Calculated properties

| Formula | Symmetry | System | Method | Remark | Result |
|---|---|---|---|---|---|
| ZrCoZn4 intermetallic | Pmma, orthorhombic | neutral vacancy on the cobalt sublattice (VCo), 24-atom supercell | LDA | - | near-Fermi-level density of states (DOS, window half-width ≈ 0.4 eV) 0.556 states/eV per atom |
| vanadium hafnium tantalum carbide V2HfTa2C5 | R3m, rhombohedral | silicon at the carbon position (Si(C)) (next to 3 Hf and 3 Ta), 1 in every 20 substituted | OFR2 | - | near-Fermi-level density of states (DOS, window half-width ≈ 0.4 eV) 0.365 states/eV per atom |
| IrAgBi2O8 | P2/m, #10 | neutral Ir-on-Bi antisite defect, 24-site supercell | vdW-DF2 | - | near-Fermi-level density of states (DOS, window half-width ≈ 0.4 eV) 0.675 states/eV per atom |
| NbNi35 intermetallic | P-6m2, hexagonal | - | r2SCAN | - | near-Fermi-level density of states (DOS, window half-width ≈ 0.4 eV) 1.371 states/eV per atom; spin polarization near the Fermi level -74.27 %; maximum spin magnetic moment on a single atom 0.715 μB |
| scandium iridium indium oxide Sc2IrInO8 | Cmmm, orthorhombic | neutral indium-on-scandium antisite (InSc), 24-atom supercell | PBEsol | - | near-Fermi-level density of states (DOS, window half-width ≈ 0.4 eV) 0.443 states/eV per atom |
| Ca3YAl8 | P3m1 | - | HISS | - | near-Fermi-level density of states (DOS, window half-width ≈ 0.4 eV) 0.416 states/eV per atom |
| yttrium gallium antimonide YGa2Sb | P4/mmm, tetragonal | arsenic at the antimony position (AsSb), 1 in every 8 substituted | r2SCAN-L | - | near-Fermi-level density of states (DOS, window half-width ≈ 0.4 eV) 0.377 states/eV per atom |
| Nb5Pt4Cu intermetallic | P4/mmm, tetragonal | - | PBEsol | - | near-Fermi-level density of states (DOS, window half-width ≈ 0.4 eV) 0.729 states/eV per atom |
| Fe6CoPtNi4 intermetallic | Cm, monoclinic | neutral nickel-on-iron antisite (NiFe) (site 2 of 6), 36-atom supercell | r2SCAN | - | near-Fermi-level density of states (DOS, window half-width ≈ 0.4 eV) 0.697 states/eV per atom; spin polarization near the Fermi level -61.62 %; total magnetic moment per cell 64.48 μB; maximum spin magnetic moment on a single atom 3.091 μB |
| TaNbW2Co8 intermetallic | P3m1, trigonal | neutral vacancy on the tungsten sublattice (VW) (next to 12 Co, 1 Nb and 3 Ta), 36-atom supercell | r2SCAN | - | near-Fermi-level density of states (DOS, window half-width ≈ 0.4 eV) 1.025 states/eV per atom; spin polarization near the Fermi level -31.15 %; total magnetic moment per cell 39.23 μB; maximum spin magnetic moment on a single atom 1.706 μB |
| manganese iron cobalt carbide Mn2FeCoC4 | C2, monoclinic | - | HSE06 | - | near-Fermi-level density of states (DOS, window half-width ≈ 0.4 eV) 0.268 states/eV per atom; spin polarization near the Fermi level 22.96 %; maximum spin magnetic moment on a single atom 2.857 μB |
| W2TiSi2C5 | P3m1 | Sb substituting for Si (site 2 of 2), 1 in 8 | r2SCAN+SOC | - | near-Fermi-level density of states (DOS, window half-width ≈ 0.4 eV) 0.357 states/eV per atom |
| iron nickel boride FeNiB | Pnma, orthorhombic | gallium at the boron position (GaB), x_Ga = 12.5% | HSE06 | - | near-Fermi-level density of states (DOS, window half-width ≈ 0.4 eV) 0.215 states/eV per atom; spin polarization near the Fermi level -28.14 %; total magnetic moment per cell 23.74 μB; maximum spin magnetic moment on a single atom 3.096 μB |
| platinum cobalt oxide PtCoO2 | R-3m, rhombohedral | nickel at the cobalt position (NiCo), 1 in every 7 substituted | r2SCAN+rVV10 | - | near-Fermi-level density of states (DOS, window half-width ≈ 0.4 eV) 0.240 states/eV per atom; spin polarization near the Fermi level 33.73 %; total magnetic moment per cell 1.775 μB; maximum spin magnetic moment on a single atom 1.450 μB |
| Mg3Ni2Ga | Fd-3m | Si substituting for Ga, 1 in 4 | r2SCAN | - | near-Fermi-level density of states (DOS, window half-width ≈ 0.4 eV) 0.426 states/eV per atom |
| Sc5CSe4 | I4/m | neutral C interstitial, 30-atom cell | r2SCAN | - | near-Fermi-level density of states (DOS, window half-width ≈ 0.4 eV) 0.403 states/eV per atom |
| TiNb2SiGe5 | C2, monoclinic | - | optB86b-vdW | - | near-Fermi-level density of states (DOS, window half-width ≈ 0.4 eV) 0.324 states/eV per atom |
| InSb-IV | Cmcm | - | r2SCAN | doubtful: this method may have relaxed the cell to another structure than the given one | near-Fermi-level density of states (DOS, window half-width ≈ 0.4 eV) 0.374 states/eV per atom |
| UOTe | P4/nmm | - | HSE06 | doubtful | near-Fermi-level density of states (DOS, window half-width ≈ 0.4 eV) 0.058 states/eV per atom; spin polarization near the Fermi level 36.49 % |
| WMoCu2Al8 intermetallic | P312, trigonal | - | r2SCAN+SOC | - | near-Fermi-level density of states (DOS, window half-width ≈ 0.4 eV) 0.537 states/eV per atom |
| Mo2Ru3Co3 | P-6m2 | neutral Co vacancy, 24-atom cell | HSE06 | - | near-Fermi-level density of states (DOS, window half-width ≈ 0.4 eV) 0.518 states/eV per atom |
| PdIn intermetallic | Pm-3m, cubic | rhodium at the indium position (RhIn), x_Rh = 6.25% | PBEsol | - | near-Fermi-level density of states (DOS, window half-width ≈ 0.4 eV) 0.362 states/eV per atom |
| half-Heusler MgCuSb | F-43m | - | r2SCAN | - | near-Fermi-level density of states (DOS, window half-width ≈ 0.4 eV) 0.111 states/eV per atom |
| barium lanthanum tin oxide Ba4LaSn3O12 | Im-3m, cubic | neutral argon interstitial (Ar(i)), 40-atom supercell | r2SCAN | - | near-Fermi-level density of states (DOS, window half-width ≈ 0.4 eV) 0.541 states/eV per atom |
| hafnium nickel silicide HfNi2Si2 | P4/nmm, tetragonal | titanium at the hafnium position (TiHf), 1 in every 8 substituted | WC | - | near-Fermi-level density of states (DOS, window half-width ≈ 0.4 eV) 0.468 states/eV per atom |
| 1T-TiTe2 | P-3m1, trigonal | gallium at the titanium position (GaTi), 1 in every 9 substituted | rVV10 | - | near-Fermi-level density of states (DOS, window half-width ≈ 0.4 eV) 0.575 states/eV per atom |
| TiCoCu intermetallic | P4/nmm, tetragonal | zinc at the copper position (ZnCu), 1 in every 8 substituted | r2SCAN | - | near-Fermi-level density of states (DOS, window half-width ≈ 0.4 eV) 0.521 states/eV per atom; spin polarization near the Fermi level -27.46 %; maximum spin magnetic moment on a single atom 1.208 μB |
| magnesium bismuth oxide Mg2BiO4 | I41/amd, tetragonal | neutral vacancy on the oxygen sublattice (VO), 28-atom supercell | optPBE-vdW | - | near-Fermi-level density of states (DOS, window half-width ≈ 0.4 eV) 0.201 states/eV per atom |
| CaY3Ag4 | P4/mmm | neutral C interstitial, 32-atom cell | PBEsol | - | near-Fermi-level density of states (DOS, window half-width ≈ 0.4 eV) 0.672 states/eV per atom |
| A15 V3Sn | - | palladium at the tin position (Pd(Sn)), 1 in every 8 substituted | HSE06 | - | near-Fermi-level density of states (DOS, window half-width ≈ 0.4 eV) 0.834 states/eV per atom |
| rock-salt ScSe | Fm-3m, cubic | cobalt at the scandium position (CoSc), 1 in every 16 substituted | PBEsol | - | near-Fermi-level density of states (DOS, window half-width ≈ 0.4 eV) 0.529 states/eV per atom |
| ytterbium ruthenium silicide YbRu2Si2 | I4/mmm, tetragonal | neutral vacancy on the ruthenium sublattice (VRu), 25-atom supercell | HSE06 | doubtful | near-Fermi-level density of states (DOS, window half-width ≈ 0.4 eV) 0.420 states/eV per atom |